| Formula | Case | Theory | Calculated smallest direct gap [eV] |
|---|---|---|---|
| MgAgAs-type TiPtGe | +2.4% strain along [001], no Poisson relaxation | r2SCANh | 2.403 |